- orthorhombic LaMoP3 [Ama2, orthorhombic], external pressure of 2 GPa: PBEsol longest P bond length in the first coordination shell 2.466 Å, relative volume change -6.463 %
- VMnP [P4/nmm], +2% biaxial strain in the (110) plane: MACE-MPA-0 (machine-learned potential) average volume per atom 12.2 Å^3/atom
- cubic Pb2AlTaO6 [Fm-3m, cubic], in the Ba2AlTaO6 lattice: r²SCAN+rVV10 (remark: without LO-TO splitting) highest phonon wavenumber at q = 0 (without LO–TO splitting) 789 1/cm
- InGa3Al2N6 [P-4m2]: revPBE+D3 me* 0.19 m_e
- rhombohedral ordered Sc0.375In0.125Al0.5N [R-3m, rhombohedral]: PBE crystal density 4.791 g/cm³, ⟨dNN⟩ 2.122 Å, a 6.123 Å, cell length c 15.04 Å, mean In-site bond distance (CN = 6) 2.265 Å
- tetragonal Ca2CoAg [P4/mmm, tetragonal], biaxially strained by -1% in the (001) plane: PBEsol density of electronic states g(E) within roughly 0.2 eV on either side of the Fermi level 0.965 states/eV per atom, average electron speed at the Fermi level 2.599 10⁵ m/s, spin polarization near EF -60.47 %, maximum site-projected spin moment 0.902 Bohr magnetons, elastic strain energy 0.540 meV per atom, average in-plane normal stress (+ tensile, − compressive) -0.474 GPa
- hexagonal AlVO4 [P63mc, hexagonal]: HSE03 calculated VBM–CBM gap 4.49 eV
- MoVSe4, sheet: PBE magnetic moment 0.13 Bohr magnetons per atom
- monoclinic ordered Hf0.25Ti0.75O2 [P2, monoclinic], biaxially strained by +1.5% in the (001) plane: PBE a 4.742 Å, b-axis length 5.714 Å, cell length c 4.946 Å, crystal density 5.577 g/cm³, ⟨dNN⟩ 1.908 Å, minimum first-shell distance around O 1.868 Å
- lonsdaleite (C), biaxially strained by -1% in the (0001) plane: HSE06@PBE calculated VBM–CBM gap 4.25 eV [measured: unstrained C (phase not stated): band gap 5.5 eV (293 K, insulating carbon)]
- tetragonal Ge2AlTaO6 [P4/mmm, tetragonal], in the Sn2AlTaO6 lattice: PBEsol ⟨dNN⟩ 2.043 Å, mean Ge-site bond distance (CN = 4) 2.491 Å
- Sr3ReH7 [P63/mmc]: PBEsol me* 0.95 m_e
- MgZnO2 [Ima2], +2.25% uniaxial strain along [010], other dimensions held: vdW-DF-C09 calculated VBM–CBM gap 1.74 eV [measured: Mg0.5Zn0.5O (alloy): band gap 4.5 eV (film)]
- SnF4 [I4/mmm], +1.6% biaxial strain in the (001) plane, other dimensions held: r²SCAN+D3(BJ) elastic strain energy 5.032 meV per atom, average in-plane normal stress (+ tensile, − compressive) 4.668 GPa
- rhombohedral ordered Sc0.8Al0.1In0.1N [R-3m, rhombohedral], external pressure of 6 GPa: PBE average volume per atom 11.1 Å^3/atom
- NiCu [P-6m2]: rSCAN density of states at the Fermi level 0.731 states/eV per atom, average electron speed at the Fermi level 4.012 10⁵ m/s